DFT results

| Crystal | Space group | System | Functional | Density of states within about 0.4 eV of the Fermi level [states/eV per atom] |
|---|---|---|---|---|
| TaW₇ | P4̄m2 | neutral interstitial hydrogen, 32-atom cell | HSE06 | 0.352 |